Computed values

amorphous indium gallium oxide with an atomic In:Ga ratio of 2:1, In atom (bonded to 6 O; 3.21 Å from the defect) at an O vacancy holding one H (charge -1; as H on metal; the missing O was bonded to 1 In and 2 Ga; nearest metals Ga at 1.7 Å, Ga at 1.9 Å, In at 1.9 Å, In at 3.2 Å and In at 3.3 Å) / LAK on r2SCAN geometries (remark: such values missed their lab check, which had only other elements; a learned potential made the glass; it may ionize in a larger cell; metals trap two of the electrons, and in HSE06 such forms are almost never as stable as charge +1) / ¹¹⁵In C_Q -194 MHz
amorphous indium gallium oxide with an atomic In:Ga ratio of 3:1, In atom (bonded to 6 O at 2.12 to 2.37 Å), defect-free, melt-quenched sample 8 / HSE06 on r2SCAN geometries (remark: such values missed their lab check, which had only other elements; a learned potential made the glass) / ¹¹⁵In C_Q -141 MHz
amorphous indium zinc oxide with an atomic In:Zn ratio of 5:1, In atom (bonded to 4 O; to 5 O without the defect; 2.41 Å from the defect) at an O vacancy (charge +2; the missing O was bonded to 2 In and 2 Zn; nearest metals Zn at 2.3 Å, In at 2.4 Å, In at 2.4 Å, Zn at 2.7 Å and In at 3.8 Å) / DFT (r2SCAN) (remark: such values missed their lab check, which had only other elements; a learned potential made the glass) / ¹¹⁵In C_Q 163 MHz / quadrupole asymmetry parameter η 0.44
amorphous In-Zn oxide (In:Zn = 2:1), In atom (with a share of the trapped electrons; neighbours O at 2.08, 2.09, 2.13 and 2.33 Å; nearest metal In at 2.89 Å; 1.95 Å from the defect) at an O vacancy with one H 3.3 Å away (charge -1; as H on metal; the missing O was bonded to 3 In and 1 Zn; the metals nearest to the vacant site are In at 1.8 Å, In at 1.9 Å, In at 2.0 Å, In at 3.4 Å and In at 3.5 Å) / DFT (r2SCAN) (remark: such values missed their lab check, which had only other elements; a learned potential made the glass; metals trap two of the electrons, and in HSE06 such forms are almost never as stable as charge +1) / ¹¹⁵In C_Q 118 MHz / quadrupole asymmetry parameter η 0.71
amorphous In-Ga-Zn oxide (In:Ga:Zn = 2:3:1), In atom (with a share of the trapped electrons; neighbours O at 2.17, 2.18, 2.19 and 2.20 Å; nearest metal Ga at 2.63 Å; 1.56 Å from the defect) at an O vacancy (charge 0; the missing O was bonded to 1 In, 2 Ga and 1 Zn; nearest metals In at 1.6 Å, Ga at 1.7 Å, Ga at 2.3 Å, Zn at 2.8 Å and Ga at 3.4 Å) / HSE06 on r2SCAN geometries (remark: such values missed their lab check, which had only other elements; a learned potential made the glass; the sign means little, as η is near 1) / ¹¹⁵In C_Q -219 MHz / quadrupole asymmetry parameter η 0.98
non-crystalline In–Ga–Zn oxide with [In]:[Ga]:[Zn] = 3:1:1, In atom (bonded to 5 O and 1 H; to 5 O without the defect; 2.29 Å from the defect) at interstitial H (charge -1; as H on metal; nearest metals Zn at 1.6 Å, In at 1.9 Å, In at 2.3 Å, Zn at 3.0 Å and Zn at 3.5 Å) / HSE06 on r2SCAN geometries (remark: such values missed their lab check, which had only other elements; a learned potential made the glass; usually not the lowest form at this charge) / ¹¹⁵In C_Q -192 MHz
non-crystalline In–Ga–Zn oxide with [In]:[Ga]:[Zn] = 10:1:1, In atom (bonded to 6 O; 2.83 Å from the defect) at an O vacancy holding two H (charge +2; as one H on metal and a hydroxyl; the missing O was bonded to 2 Ga and 1 Zn; nearest metals Ga at 1.8 Å, Zn at 1.9 Å, Ga at 2.8 Å, Ga at 3.2 Å and In at 3.5 Å) / LAK on r2SCAN geometries (remark: such values missed their lab check, which had only other elements; a learned potential made the glass) / ¹¹⁵In C_Q 270 MHz
amorphous indium zinc oxide with an atomic In:Zn ratio of 1:2, In atom (bonded to 5 O; to 6 O without the defect; 2.81 Å from the defect) at an O vacancy (charge +2; the missing O was bonded to 2 In and 2 Zn; nearest metals In at 2.4 Å, Zn at 2.5 Å, Zn at 2.7 Å, In at 2.8 Å and Zn at 2.9 Å) / LAK on r2SCAN geometries (remark: such values missed their lab check, which had only other elements; a learned potential made the glass; includes a lasting rearrangement of the glass) / ¹¹⁵In C_Q 194 MHz
glassy In$_{2}$O$_{3}$, In atom (with a share of the trapped electrons; neighbours O at 2.06, 2.15, 2.28 and 2.52 Å; nearest metal In at 2.83 Å; 3.98 Å from the defect) at interstitial H (charge -1; as a hydroxyl; nearest metals In at 2.6 Å, In at 2.7 Å, In at 2.9 Å, In at 3.2 Å and In at 3.2 Å) / HSE06 on r2SCAN geometries (remark: such values missed their lab check, which had only other elements; a learned potential made the glass; metals trap two of the electrons, and in HSE06 such forms are almost never as stable as charge +1; includes a lasting rearrangement of the glass) / ¹¹⁵In C_Q 326 MHz / quadrupole asymmetry parameter η 0.67
amorphous indium gallium oxide with an atomic In:Ga ratio of 1:2, In atom (bonded to 5 O at 2.05 to 2.17 Å), defect-free, melt-quenched sample 6 / DFT (r2SCAN) (remark: such values missed their lab check, which had only other elements; a learned potential made the glass) / ¹¹⁵In C_Q -276 MHz / quadrupole asymmetry parameter η 0.82
amorphous In-Ga-Zn oxide (In:Ga:Zn = 4:1:1), In atom (bonded to 6 O; 3.40 Å from the defect) at an O vacancy with one H 4.2 Å away (charge -1; as H on metal; the missing O was bonded to 1 In and 2 Ga; the metals nearest to the vacant site are Zn at 1.7 Å, In at 1.8 Å, In at 2.3 Å, In at 2.4 Å and Ga at 3.5 Å) / HSE06 on r2SCAN geometries (remark: such values missed their lab check, which had only other elements; a learned potential made the glass; metals trap two of the electrons, and in HSE06 such forms are almost never as stable as charge +1; the sign means little, as η is near 1) / ¹¹⁵In C_Q 122 MHz
amorphous indium gallium oxide with an atomic In:Ga ratio of 1:1, In atom (bonded to 5 O; 3.10 Å from the defect) at an O vacancy with one H 2.6 Å away (charge -1; as H on metal; the missing O was bonded to 2 In and 1 Ga; the metals nearest to the vacant site are Ga at 1.6 Å, In at 1.9 Å, In at 2.0 Å, Ga at 3.6 Å and In at 3.7 Å) / DFT (r2SCAN) (remark: such values missed their lab check, which had only other elements; a learned potential made the glass; metals trap two of the electrons, and in HSE06 such forms are almost never as stable as charge +1) / ¹¹⁵In C_Q -211 MHz / quadrupole asymmetry parameter η 0.43
non-crystalline In–Ga–Zn oxide with [In]:[Ga]:[Zn] = 3:2:1, In atom (bonded to 5 O; 3.64 Å from the defect) at an O vacancy holding one H (charge +1; as H on metal; the missing O was bonded to 1 In, 1 Ga and 1 Zn; nearest metals Ga at 1.8 Å, Zn at 1.9 Å, In at 2.3 Å, Ga at 3.2 Å and Ga at 3.5 Å) / HSE06 on r2SCAN geometries (remark: such values missed their lab check, which had only other elements; a learned potential made the glass; the sign means little, as η is near 1) / ¹¹⁵In C_Q 155 MHz
non-crystalline In–Ga–Zn oxide with [In]:[Ga]:[Zn] = 2:1:3, In atom (bonded to 4 O at 2.04 to 2.17 Å), defect-free, melt-quenched sample 3 / DFT (r2SCAN) (remark: such values missed their lab check, which had only other elements; a learned potential made the glass) / ¹¹⁵In C_Q 184 MHz / quadrupole asymmetry parameter η 0.59
amorphous indium zinc oxide with an atomic In:Zn ratio of 1:1, In atom (bonded to 5 O; to 6 O without the defect; 2.80 Å from the defect) at an O vacancy holding two H (charge +2; as one H on metal and a hydroxyl; the missing O was bonded to 3 In and 1 Zn; nearest metals Zn at 1.8 Å, In at 2.2 Å, In at 2.3 Å, In at 2.8 Å and In at 3.0 Å) / LAK on r2SCAN geometries (remark: such values missed their lab check, which had only other elements; a learned potential made the glass) / ¹¹⁵In C_Q 154 MHz
amorphous indium gallium oxide with an atomic In:Ga ratio of 1:5, In atom (bonded to 6 O at 2.08 to 2.34 Å), defect-free, melt-quenched sample 8 / DFT (r2SCAN) (remark: such values missed their lab check, which had only other elements; a learned potential made the glass) / ¹¹⁵In C_Q 236 MHz / quadrupole asymmetry parameter η 0.79